First-principles data

monoclinic HfO2 [P21/c], Si on Hf's site next to W on Hf's site, charge -1, spin 1/2, about C1 symmetry by hybrid DFT (HSE06) (remark: may be spin-contaminated) → net spin on all the Hf atoms 0.02 electrons, net spin on all the O atoms 0.08 electrons, net spin on all the Si atoms -0.60 electrons, net spin on all the W atoms 1.50 electrons